Formula & System & Theory & Remark & Result \\
\hline
elementary step SiCl$_3$CH$_3$* → CH$_3$* + SiCl$_3$* on Ti$_5$Si$_3$(0001) with mixed Si/Ti termination & - & rev-vdW-DF2 & not checked against measurements; the program warned about an electronic state & reaction energy (each species adsorbed separately) -2.47 eV \\
bare monoclinic WO$_3$(001) & reaction AlMe3 → AlMe2* + Me* (dissociative adsorption), 1.08 nm² cell & rev-vdW-DF2//r2SCAN+rVV10 & not checked against measurements & reaction energy (from the separated reactants to the product) -0.40 eV \\
reaction IrO(EtCp)* → Ir(EtCp)* + O* on Ir(100) & - & r2SCAN+rVV10//rev-vdW-DF2 & this method puts whole depositions too far uphill; an adsorbate's ring lies on the surface, and has nearly left its metal & reaction energy (each species adsorbed separately) -0.52 eV \\
dissociation of adsorbed Al(iPr-amd)(CH$_3$) into adsorbed Al(CH$_3$) and adsorbed iPr-amd on Al-terminated NiAl(100) & iPr-amd: N,N'-diisopropylacetamidinate & rev-vdW-DF2 & this method puts whole depositions too far uphill & reaction energy (each species adsorbed separately) -0.45 eV \\
reaction SiH2I2* → SiHI2* + H* on Si-terminated IrSi(011) (axes b < a < c) precovered with 2.5 CH2CHCH2 per nm² & 1.57 nm² cell & optB88-vdW//rev-vdW-DF2 & not checked against measurements; it may split as it lands; the layer rearranges into a higher form than its reference, and a lower one may exist & reaction energy (each species adsorbed separately) -1.64 eV \\
the reaction cyclo[CH2CH2CHCHCH]* → CpH* + H* on Al/Cu-terminated θ-CuAl2(101) & - & optB88-vdW//rev-vdW-DF2 & not checked against measurements & reaction energy (each species adsorbed separately) 0.42 eV \\
GaN (0001) slab carrying 0.75 F per top Ga & etch step *GaF2 + *N + HF(g) + H2O(g) → *GaF2-F + *N-H + H2O(g), where F is shared with Ga (HF splitting its H-F bond over GaF2 and N, with H2O as the proton's relay), 1.05 nm² cell & ωB97M-V//r2SCAN+rVV10 & not checked against measurements; other bonds change too; the polar slab has an unscreened field & reaction energy (from the separated reactants to the separated products) -0.83 eV \\
amorphous SiO$_2$ surface with 4.1 OH groups per square nanometer & reaction O-H* + O-InCl2* → (O)2InCl* + HCl (later ligand exchange; following O-H* + InCl3 → O-InCl2* + HCl; the grafted In is bonded to one O and one OH of the surface), 1.45 nm² cell & RPBE//r2SCAN+rVV10 & not checked against measurements; may be largely strain; one patch of a glass that a learned potential made & reaction energy (to the separated products) 1.44 eV; reaction energy (to the adsorbed products, before desorption) 1.43 eV; desorption energy of the gaseous product 0.01 eV \\
bare GaAs(111)B-(2×2) & reaction Ga(C2H5)3(g) → Ga(C2H5)2* + C2H5* (dissociative adsorption) at two atoms of one trimer (bare As and bare As), 1.66 nm² cell & ωB97M-V//r2SCAN+rVV10 & not checked against measurements; other bonds change too & reaction energy (from the separated reactants to the product) -0.22 eV \\
reaction MoO2(acac)2* → MoO(acac)2* + O* on Mo(111) & acac: acetylacetonate & r2SCAN+rVV10//rev-vdW-DF2 & this method puts whole depositions too far uphill & reaction energy (each species adsorbed separately) -0.94 eV \\
otherwise uncovered (110) surface of GaSb & reaction Ga(CH3)2* → GaCH3* + CH3* (decomposition of an adsorbed fragment; the group's CH3 moves to a surface Ga atom that is three or more bonds from its site, and its Ga atom bonds to a surface Sb atom that is two bonds from its site) at two bonded surface atoms (Ga-CH3 and Sb-Ga(CH3)2), 1.58 nm² cell & RPBE//r2SCAN+rVV10 & not checked against measurements & reaction energy 0.60 eV; reaction energy (to the product, at the best site found) 0.00 eV \\
reaction CoCl$_2$* + SiI$_3$* → CoCl* + SiClI$_3$* on the Co/Si-terminated CoSi$_2$(110) surface & - & RPBE//rev-vdW-DF2 & this method puts whole depositions too far uphill & reaction energy (each species adsorbed separately) 0.20 eV \\